Calculated properties

Q: What does optB88-vdW give for Si_Ge in Fe₆GaGe in P4/mmm, tetragonal (site fraction 1/4) (remark: doubtful: it includes the strain energy of another functional's geometry)?
A: The substitution energy is -0.49 eV.

Q: What does GGA-PBEsol give for the (101) surface of Ba5Mg4In4 in C2/m (9.4 Å film) (remark: doubtful: the cells may differ in a second way, such as a distortion that only some of them made, so their differences needn't come from the stated change)?
A: The work function is 2.37 eV.

Task: estimate the MACE-MPA-0+D3(BJ) (machine-learned potential) result for Lu₄S₅O₃ in Cm, monoclinic.
Answer: elastic Debye temperature 249.5 K

Q: What does HSE06 give for Ba₃Fe₂PbO₉ in P3̄m1, trigonal?
A: The largest spin moment on one atom is 3.750 μB.

Q: What does HSE06 give for orthorhombic perovskite zinc metagermanate?
A: The theoretical widest gap near the Fermi level is 4.005 eV and the theoretical gap between filled and empty levels is 4.005 eV.

Task: estimate the r²SCAN result for CaY₂Au₂CuIn₃ in Amm2, orthorhombic.
Answer: volume 22.2 Å³/atom

Q: What does HSE06 give for Co₆BGe₂ in P6̄2m, hexagonal (remark: doubtful: the cells may be in different spin or electronic states, so their differences needn't come from the stated change)?
A: The density of states within about 0.4 eV of the Fermi level is 0.268 states/eV per atom, the spin polarisation near the Fermi level is -31.92 % and the largest spin moment on one atom is 1.599 μB.

Q: What does HSE06 give for ThAsS (100) in P4/nmm, tetragonal (6.0 Å thick film) (remark: doubtful: it includes the strain energy of another functional's geometry)?
A: The surface energy is 1.07 J/m2.